Benchmark for NaMo6S8 (R-3)

Band gap: calculated: DFT-r2SCAN 0.00 eV; DFT-PBEsol 0.00 eV | lab: 0 eV (Chevrel, a metal, no gap)